Simulation summary

According to CHGNet 0.3.0 (machine-learned potential), CrFeLuO4 [R3m, rhombohedral] (+2.4% uniaxial strain along [0001]) has an E(ε) − E(0) of 3.126 meV/atom and a uniaxial tensile stress (negative in compression) of 3.081 GPa. According to SevenNet-0 (machine-learned potential), ZrN [P63/mmc] (-0.5% uniaxial strain along [0001]) has an E(ε) − E(0) of 0.414 meV/atom and a uniaxial tensile stress (negative in compression) of -2.086 GPa. According to DFT (LDA), B1 silver monochloride (+3% uniaxial strain along [001], other dimensions held) has an E(ε) − E(0) of 4.647 meV/atom and a uniaxial tensile stress (negative in compression) of 2.379 GPa. According to SCAN, rock-salt cadmium(II) selenide (+1.2% uniaxial strain along [111]) has an E(ε) − E(0) of 0.759 meV/atom and a uniaxial tensile stress (negative in compression) of 1.087 GPa. At the PET-OMat-S (machine-learned potential) level, La3YO6 [Cm] (+2% biaxial strain in the (001) plane, other dimensions held) shows an E(ε) − E(0) of 10.88 meV/atom and an average in-plane stress (tensile positive) of 5.192 GPa. At the r2SCAN+D3(BJ)-ATM level, Al5GaP6 [P31m, trigonal] (-0.8% biaxial strain in the (0001) plane) shows an E(ε) − E(0) of 1.709 meV/atom and an average in-plane stress (tensile positive) of -1.708 GPa. According to DFT (PBE), ReO3-type tungstic oxide (+2% biaxial strain in the (001) plane) has an E(ε) − E(0) of 20.09 meV/atom and an average in-plane stress (tensile positive) of 11.57 GPa. At the SevenNet-l3i5+D3(BJ) (machine-learned potential) level, BiFeLaO6Sc [R3, rhombohedral] (+2.4% biaxial strain in the (0001) plane, other dimensions held) shows an E(ε) − E(0) of 15.12 meV/atom and an average in-plane stress (tensile positive) of 7.784 GPa.